First-principles data

4H-SiC, carbon monovacancy (V_C), 4H, C(k) site, q = +2, free-carrier scattering neglected, directionally averaged; r2SCAN + T-matrix and Boltzmann transport (remark: this method missed its lab check on dopants that give free carriers; the defect's scattering is probably a little low; a lower structure may have been missed; this charge state may not be the stable one); threshold defect concentration (10% decrease in lattice thermal conductivity κ_lat, 300 K): 3.3e+18 cm^-3; threshold defect concentration (50% decrease in lattice thermal conductivity κ_lat, 300 K): 6.6e+19 cm^-3